Compound & Space group & System & Functional & Remark & Result \\
\hline
CoMnGe & P31m, #157 & neutral vacant Ge site (Va$_{\mathrm{Ge}}$) (next to 3 Co and 6 Mn), 27-atom simulation cell & DFT-PBEsol & - & average outward movement of the atoms coordinating the defect site -0.165 Å; maximum host-atom displacement 0.357 Å \\
Bi$_2$Sr$_3$BaS & I4mm, #107 & - & DFT-PBEsol & - & orientationally averaged effective hole mass (harmonic average) 0.199 m_0 \\
Mo2RuCu & P4mm & (110) surface, 9.0 Å film & hybrid DFT (HSE06) & - & E$_{vac}$ − E$_F$ 4.8 eV \\
Sr2Pt4Ga3As & C222 & Ni substituting for Pt (site 1 of 3), 1 in 12 & PBEsol+DMFT & - & largest local d moment surviving at long times in the paramagnet 0.122 μB; largest instantaneous d-shell magnetic moment 0.968 μB \\
SnMo$_3$S$_4$Se$_4$ & P3m1, #156 & S-site As (As$_{\mathrm{S}}$) (site 2 of 4), 1 of 12 replaced & r2SCAN+rVV10 & - & lattice constant a 3.352 Å; c-axis length 25.17 Å; average distance from the dopant site to its 3 nearest neighbors 2.558 Å; relative change in volume per atom -0.199 % \\
Ba2PdCuAl6 & R-3m & - & DFT (r2SCAN) & - & lattice constant a 6.629 Å; c-axis length 17.94 Å \\
VMoO5 & P4/n & K substituting for Mo, 1 in 4 & DFT-PBEsol & - & ΔE$_{sub}$ 3.9 eV \\
AlCu$_2$Ag$_2$ & P3m1, #156 & - & optB88-vdW & - & mean density of states in a window of roughly ±0.4 eV centred on E$_F$ 0.269 states/eV per atom \\
GaPt$_2$La(10$\bar{1}$0) slab & P6$_3$/mmc, #194 & 15.2 Å thick layer & DFT-PBEsol & - & E$_{vac}$ − E$_F$ 3.7 eV \\
Al$_2$PdPtBa(110) slab & Cmme, #67 & 6.7 Å thick layer & HISS & - & E$_{vac}$ − E$_F$ 3.3 eV \\
PtTe5 & P2/m & (100) surface, 15.3 Å film & r2SCAN+SOC & doubtful & mean density of states in a window of roughly ±0.2 eV centred on E$_F$ 0.434 states/eV per atom \\
Sr$_6$GeN$_2$ & C2/m, #12 & - & r2SCAN+SOC & - & mean density of states in a window of roughly ±0.2 eV centred on E$_F$ 0.515 states/eV per atom \\